{"compound": "α-cristobalite SiO2(101) with 4.9 single silanols per nm²", "system": "band of the O-H stretch of hydrogen-bonded OH bonded to Si (one mode per cell) at the reacting site after the step O-H* + Ir(EtCp)(cod) → O-Ir(cod)* + EtCpH (cod = 1,5-cyclooctadiene), 1.6 nm² cell", "method": "GGA-PBEsol", "remark": "not checked against measurements; another conformer than in r2SCAN+rVV10; the product may have lower forms", "IR intensity per cell from the dynamic dipole normal to the surface [km/mol]": 43}